DFT results

At the r2SCAN meta-GGA level, kalsilite AlKSiO4 [P31c, No. 159] shows an E_form of -3.0 eV/atom. Experimentally, AlKSiO4 (kaliophilite) has a formation enthalpy of -2121.9 kJ/mol (298.15 K).